{"compound": "an intermediate of the gas-phase ligand exchange Ir(acac)(cod) + BCl3 → Ir(cod)Cl + BCl2OC(CH3)(CHC(CH3)(O))", "system": "singlet, with both the old and the new bonds; acac: acetylacetonate, cod: 1,5-cyclooctadiene", "method": "ωB97X-D3(BJ)", "r_Ir–O (bond cleaved in the reaction) [Å]": 2.11, "Mayer bond index of the Ir-O bond that the reaction cleaves": 0.35, "r_B–Cl (bond cleaved in the reaction) [Å]": 1.91, "Mayer bond index of the B-Cl bond that the reaction cleaves": 0.92, "r(Ir–Cl) for the bond made in the reaction [Å]": 2.56, "Mayer bond order of the Ir–Cl bond formed in the reaction": 0.36}
{"compound": "wurtzite aluminium nitride", "space_group": "P6₃mc", "system": "Be(Al)–B(Al), charge 0, spin 1/2, about C1 symmetry, nucleus: Be with 3 N at 1.70 to 1.71 Å, part of the defect, 2.74 Å from the atom with the most spin", "method": "r2SCAN on HSE06 geometries", "isotropic ⁹Be HFCC a_iso [MHz]": 1.44, "⁹Be dipolar HFC constant A_dip (A∥ = A_iso + 2A_dip) [MHz]": -0.48, "⁹Be quadrupole coupling constant [MHz]": 2.05, "atomic spin population (Voronoi partitioning) [electrons]": 0.005}